We ran r2SCAN on Ba2Ir2CuRhB4 (No. 21) (remark: without LO-TO splitting) and found that its maximum zone-center phonon frequency (no LO-TO splitting) is 640 cm⁻¹.
When Ta2AlCo5 (No. 21) is calculated with MACE-MPA-0 (machine-learned potential) (remark: without LO-TO splitting), the maximum zone-center phonon frequency (no LO-TO splitting) is 323 cm⁻¹.
When layered LiMoO2 (No. 166) (at 2 GPa) is calculated with HSE06 (remark: without LO-TO splitting), the maximum zone-center phonon frequency (no LO-TO splitting) is 687 cm⁻¹.
We ran PBEsol on Ti6SeO5 (No. 189) ((10-10)-plane biaxial strain: +2%) (remark: without LO-TO splitting) and found that its maximum zone-center phonon frequency (no LO-TO splitting) is 458 cm⁻¹.
When Ba2MgInZn2Ga4 (No. 21) is calculated with CHGNet 0.3.0 (machine-learned potential) (remark: without LO-TO splitting), the maximum zone-center phonon frequency (no LO-TO splitting) is 165 cm⁻¹.
We ran PBEsol on SiGeN2O (No. 1) (remark: without LO-TO splitting) and found that its maximum zone-center phonon frequency (no LO-TO splitting) is 935 cm⁻¹.
When MoPt2-type VPt2 (Immm) (-0.75% biaxial strain in the (010) plane) is calculated with r2SCAN (remark: without LO-TO splitting), the maximum zone-center phonon frequency (no LO-TO splitting) is 232 cm⁻¹.
We ran PBEsol on Tl2CdZnF6 (P4/mmm) (+2.4% biaxial strain in the (001) plane) (remark: without LO-TO splitting) and found that its maximum zone-center phonon frequency (no LO-TO splitting) is 488 cm⁻¹.